First-principles data

ErAl2 [Fd-3m], +2.4% biaxial strain in the (001) plane, other dimensions held by SevenNet-0 (machine-learned potential) -> strain energy 12.73 meV/atom, mean biaxial stress (tension positive) 4.036 GPa
C2H4N2S2 [P21/c, no. 14] by HSE06+D3(BJ) -> theoretical electronic band gap 3.17 eV
LaInS2 [R-3m], -3% biaxial strain in the (0001) plane by TASK -> theoretical minimum direct energy gap 2.909 eV
TiMo2TaS8 [P-6m2], +0.8% uniaxial strain along [1-100] by r2SCAN+D3(BJ) -> length of lattice vector a 3.264 Å, cell parameter along the c axis 24.38 Å, ρ_calc 5.028 g/cm^3, mean nearest-neighbor separation 2.423 Å, minimum first-shell distance around S 2.411 Å, maximum distance from S to its first-shell neighbors 2.455 Å
Al1 Fe6 Ge1 [P4/mmm, no. 123] by DFT (PBEsol) -> magnetic moment per atom 1.65 μ_B/atom
antiperovskite Sc3InN [Pm-3m], at 1.5 GPa by HSE06 hybrid DFT -> electronic density of states near the Fermi level (within about 0.2 eV) 0.376 states/eV per atom
Co4 Ni1 Pt2 Rh1 [P4/mmm, no. 123] by DFT (PBEsol) -> atomic volume 12.2 A^3/atom
Ba1 La1 O6 Ti2 [P4/mmm, no. 123], external pressure of 5 GPa by SevenNet-l3i5 (machine-learned potential) -> atomic volume 12.4 A^3/atom